DFT-r2SCAN gives Zn2Si2SbP3 (C2) a density of 4.01 g/cm³, an energy above competing phases of 60 meV/atom and a cohesive energy of 3.38 eV/atom.
DFT-r2SCAN predicts that H10B2N2 (Pc) has a net moment of 0.00 μB per atom.
DFT-r2SCAN predicts that Bi3GeSe6 (R3) has a width of the hyperbolic range of photon energy of 0.00 eV, a chroma C* of 5, a lightness L* of 76, a redness a* of -4, a yellowness b* of -4 and a least plasma energy over polarisations of 1.32 eV.
Boltzmann equation in the hybrid HSE06 gives Tl2Sc2Y2O (I4/mmm) a share of the lattice thermal conductivity that is tunnelling between modes at 300 K by the Boltzmann equation in HSE06 of 1.40 % and a mean width of the phonons, as a share of their frequency, at 300 K by the Boltzmann equation in HSE06 of 1.35 %.
DFT-HSE06 predicts that GaSbS4 (P2/m) has a calculated band gap of 0.99 eV.
DFT-r2SCAN predicts that a (021)-oriented surface of PtRh4Sr2B4 (Fmmm) has a surface energy of 1.61 J/m².
r2SCAN+rVV10 predicts that Ir3S8 (R-3) has a shear modulus of 91 GPa and a Young's modulus of 222 GPa.
DFT-r2SCAN gives YIr3 (R-3m) a net moment of 0.00 μB per atom.
DFT-r2SCAN predicts that D019 Mg0.25Cd0.75 has a density of 7.14 g/cm³, an energy above competing phases of -4 meV/atom, a cohesive energy of 1.29 eV/atom and a states at Fermi level of 0.28 per eV per atom.
DFT-r2SCAN gives a (10-10)-oriented surface of rhombohedral Co17Y2 a surface energy of 2.23 J/m².
DFT-r2SCAN gives the (211) surface of CoGa4Al (I4/mcm) (no spin) a surface energy of 1.06 J/m².
Boltzmann equation in r2SCAN+rVV10, with Cu's mass set to 107.9 gives CuIn2AsTe2 (I-4m2) (temperature: 300, mass of: Cu, mass: 107.9) a share of the lattice thermal conductivity that is tunnelling between modes at 300 K by the Boltzmann equation in r2SCAN, with one element's mass changed of 1.00 %, a share of the heat-carrying phonons' scattering that is by four-phonon collisions at 300 K by the Boltzmann equation in r2SCAN, with one element's mass changed of 16.0 %, a free path beyond which half of the heat is carried at 300 K by the Boltzmann equation in r2SCAN, with one element's mass changed of 221.7 nm, a lattice thermal conductivity along a at 300 K by the Boltzmann equation in r2SCAN, with one element's mass changed of 7.96 W/(m K), a lattice thermal conductivity along b at 300 K by the Boltzmann equation in r2SCAN, with one element's mass changed of 7.96 W/(m K) and a lattice thermal conductivity along c at 300 K by the Boltzmann equation in r2SCAN, with one element's mass changed of 5.89 W/(m K).
r2SCAN+U, at 300 K with vibrations gives FeCu2O4 (Imma) a volume at 300 K with vibrations by r2SCAN+U of 10.37 Å³ per atom.
DFT-r2SCAN gives a (110)-oriented surface of Nb5Ti (Cmmm) a surface energy of 2.24 J/m².
DFT-r2SCAN gives Y4Mg3Sn (Im-3m) a density of 4.23 g/cm³, an energy above competing phases of 42 meV/atom, a cohesive energy of 3.43 eV/atom and a states at Fermi level of 0.71 per eV per atom.
r2SCAN, from the optical spectrum predicts that In6Cu6Lu (Immm) has a plasma energy of the free electrons of 5.33 eV.